Calculated properties

Q: What does r2SCAN+U give for cubic WGdRa<sub>2</sub>O<sub>6</sub> (space group Fm-3m)?
A: The energy of formation is -3.0 eV per atom.

As measured, NiFe2O4 (Fd-3m) has a formation enthalpy of -1084 kJ/mol (298 K).
Task: estimate the r2SCAN+U result for triclinic NiFe<sub>2</sub>O<sub>4</sub> (diiron nickel tetraoxide) (space group P-1).
Answer: energy of formation -1.6 eV per atom

Q: What does PBE give for orthorhombic MoUB<sub>4</sub> (space group Cmmm)?
A: The largest atomic moment is 0.57 μB, the magnetisation is 0.12 T, the size of the spin polarisation at Fermi level is 12 % and the lead of parallel spins over the best other order is 4 meV per magnetic atom.

Q: What does G0W0@r2SCAN give for BeP2O6 (space group P21/c) (start: r²SCAN)?
A: The least direct gap by G0W0 from r2SCAN is 10.16 eV and the excess of the least direct gap over the band gap by G0W0 from r2SCAN is 0.02 eV.

Task: estimate the PBEsol result for Na3Li(SO4)2 (space group C2).
Answer: net moment 0.0 μB per atom

Task: estimate the r2SCAN+rVV10 result for orthorhombic SrLiAs (space group Pnma).
Answer: energy of formation -1.2 eV per atom

Task: estimate the r²SCAN result for rhombohedral Tc<sub>2</sub>UB<sub>6</sub> (space group R-3m).
Answer: volume 9 Å³ per atom

Q: What does r²SCAN give for Cs3NiO2(O2)2 (space group P-1)?
A: The volume is 23 Å³ per atom.

Q: What does HSE06 give for Na2PdH4 (space group P4/mmm)?
A: The net moment is 0.0 μB per atom.

Q: What does r²SCAN give for HfFe3Co8Al4 (space group Pm-3m)?
A: The volume is 12 Å³ per atom.

Measurements on Cu2SrGeS4 (trigonal) find a density of 4 g/cm³ (directly measured density).
Q: What does r²SCAN give for tetragonal Cu<sub>2</sub>SrGeS<sub>4</sub> (space group I-42m)?
A: The density is 4.23 g/cm³, the energy above competing phases is 47 meV/atom and the cohesive energy is 4.06 eV/atom.

Q: What does PBE give for C14 YOs2 (space group P63/mmc)?
A: The bulk modulus is 211 GPa.